DFT results

| crystal | case | functional | remark | thermochemical threshold energy at 0 K [eV] |
|---|---|---|---|---|
| gas-phase dissociative electron attachment e⁻ + TiCp(OMe)2 → Ti(OMe)2 + Cp⁻ | - | B2GP-PLYP-D3(BJ)//ωB97X-D3(BJ) | not checked against measurements | 2.25 |
| the gas-phase dissociative electron attachment e⁻ + Ru(chd)(CO)3 → Ru(chd)(CO)2⁻ + CO | chd: 1,3-cyclohexadiene | r2SCAN-D4//ωB97X-D3(BJ) | not checked against measurements | 0.52 |
| gas-phase dissociative electron attachment e⁻ + SnMe3I → SnMe3 + I⁻ | - | r2SCAN-D4//ωB97X-D3(BJ) | not checked against measurements | 0.00 |
| the gas-phase dissociative electron attachment e⁻ + Si(OEt)4 → Si(OEt)3⁻ + OEt | - | PBE0-D3(BJ)//ωB97X-D3(BJ) | not checked against measurements; a structure keeps a stray imaginary mode | 3.67 |
| the gas-phase dissociative electron attachment e⁻ + BMe(NH2)2 → BMe(NH2) + NH2⁻ | - | CCSD(T)//ωB97X-D3(BJ) | not checked against measurements | 4.70 |
| gas-phase dissociative ionization e⁻ + SiH2(NsBu2) → SiH(NsBu2) + H⁺ + 2 e⁻ | - | r2SCAN-D4//ωB97X-D3(BJ) | not checked against measurements | 15.95 |
| gas-phase dissociative ionization e⁻ + InMe2Br → InMeBr⁺ + CH3 + 2 e⁻ | - | ωB97M-V//ωB97X-D3(BJ) | not checked against measurements | 9.50 |
| gas-phase ion-pair formation e⁻ + SnMe3(NHtBu) → SnMe3⁻ + NHtBu⁺ (rearranged) + e⁻ | - | PBE0-D3(BJ)//ωB97X-D3(BJ) | not checked against measurements | 6.39 |
| gas-phase ion-pair formation e⁻ + Al(nPr)Cl → AlCl⁻ + nPr⁺ (rearranged) + e⁻ | - | CCSD(T)//ωB97X-D3(BJ) | not checked against measurements | 8.39 |
| the gas-phase dissociative ionization e⁻ + BF2Cl → BF2 + Cl⁺ + 2 e⁻ | - | CCSD(T)//ωB97X-D3(BJ) | not checked against measurements | 18.11 |
| the gas-phase ion-pair formation e⁻ + ZrF(NH2) → Zr(NH2)⁺ + F⁻ + e⁻ | - | ωB97M-V//ωB97X-D3(BJ) | not checked against measurements; a ground state's spin is unsure | 9.32 |
| the gas-phase dissociative ionization e⁻ + FeCpH(CO) → FeH(CO)⁺ + Cp + 2 e⁻ | - | B2GP-PLYP-D3(BJ)//ωB97X-D3(BJ) | not checked against measurements | 11.11 |
| gas-phase dissociative electron attachment e⁻ + Nb(NtBu)(OH)3 → Nb(NtBu)(OH)2 + OH⁻ | - | r2SCAN-D4//ωB97X-D3(BJ) | not checked against measurements | 3.41 |
| electron-induced breakup of a free Ru(N₂) molecule into atomic ruthenium, the N₂⁺ cation and 2 outgoing electrons | - | r2SCAN-D4//ωB97X-D3(BJ) | not checked against measurements; an atom's spin-orbit lowering may be too small | 16.52 |
| gas-phase dissociative ionization e⁻ + Mo(O)EtCl → MoOCl + C2H5⁺ + 2 e⁻ | - | PBE0-D3(BJ)//ωB97X-D3(BJ) | not checked against measurements; a ground state's spin is unsure | 10.65 |
| Cl⁺ fragment ion production via e⁻ + SiHFClI → SiHFI + Cl⁺ + 2e⁻ in the gas phase | - | B2GP-PLYP-D3(BJ)//ωB97X-D3(BJ) | not checked against measurements | 17.55 |
| gas-phase dissociative electron attachment e⁻ + ZnH(iPr) → Zn(iPr) + H⁻ | - | r2SCAN-D4//ωB97X-D3(BJ) | not checked against measurements | 2.46 |
| gas-phase dissociative ionization e⁻ + SbMe → Sb⁺ + CH3 + 2 e⁻ | - | B2GP-PLYP-D3(BJ)//ωB97X-D3(BJ) | not checked against measurements; an atom's spin-orbit lowering may be too small | 10.63 |
| electron ionization of gaseous Ge(NH₂)₃ with neutral loss of Ge(NH₂)₂ to leave NH₂⁺ and 2 free electrons | - | ωB97M-V//ωB97X-D3(BJ) | not checked against measurements | 12.50 |
| gas-phase dissociative ionization e⁻ + Rh(acac)(C2H4) → Rh(C2H4)⁺ + acac + 2 e⁻ | acac: acetylacetonato | r2SCAN-D4//ωB97X-D3(BJ) | not checked against measurements | 10.79 |
| the gas-phase dissociative ionization e⁻ + Ru(allyl)Br(CO) → Ru(allyl)Br⁺ + CO + 2 e⁻ | - | PBE0-D3(BJ)//ωB97X-D3(BJ) | not checked against measurements; a ground state's spin is unsure | 9.89 |
| gas-phase dissociative electron attachment e⁻ + EtCOMe → CH3CHC(O)CH3⁻ + H | parent molecule: 2-butanone | CCSD(T)//ωB97X-D3(BJ) | not checked against measurements | 2.34 |
| gas-phase dissociative ionization e⁻ + RhMe2 → RhMe⁺ + CH3 + 2 e⁻ | - | CCSD(T)//ωB97X-D3(BJ) | not checked against measurements; spin-contaminated | 10.28 |
| gas-phase ion-pair process e⁻ + Sn(OH)₄ → Sn(OH)₃⁺ + OH⁻ + e⁻ | - | r2SCAN-D4//ωB97X-D3(BJ) | not checked against measurements | 10.10 |
| gas-phase DI channel e⁻ + AlClBr → 2e⁻ + AlCl⁺ + Br | - | ωB97M-V//ωB97X-D3(BJ) | not checked against measurements | 11.39 |
| dissociative electron attachment to gas-phase GaBrI yielding Br⁻ and GaI | - | r2SCAN-D4//ωB97X-D3(BJ) | not checked against measurements | -1.42 |
| electron-induced breakup of a free Sr(OH) molecule into atomic strontium, the OH⁺ cation and 2 outgoing electrons | - | CCSD(T)//ωB97X-D3(BJ) | not checked against measurements | 16.95 |
| gas-phase dissociative ionization e⁻ + MoCl(NCMe) → Mo(NCMe) + Cl⁺ + 2 e⁻ | NCMe: acetonitrile | r2SCAN-D4//ωB97X-D3(BJ) | not checked against measurements; a ground state's spin is unsure | 17.54 |
| the gas-phase ion-pair formation e⁻ + SiCl3(NiPr2) → SiCl2(NiPr2)⁺ + Cl⁻ + e⁻ | - | B2GP-PLYP-D3(BJ)//ωB97X-D3(BJ) | not checked against measurements | 7.49 |
| gas-phase dissociative ionization e⁻ + HCOOMe → O2CH⁺ (rearranged) + CH3 + 2 e⁻ | parent molecule: methyl formate | r2SCAN-D4//ωB97X-D3(BJ) | - | 11.15 |
| gas-phase dissociative ionization e⁻ + AlH(OMe)2 → Al(OMe)2 + H⁺ + 2 e⁻ | - | ωB97M-V//ωB97X-D3(BJ) | not checked against measurements | 17.21 |
| gas-phase dissociative ionization e⁻ + Si(iBu)Cl2 → Si(iBu)Cl⁺ + Cl + 2 e⁻ | - | r2SCAN-D4//ωB97X-D3(BJ) | not checked against measurements | 11.48 |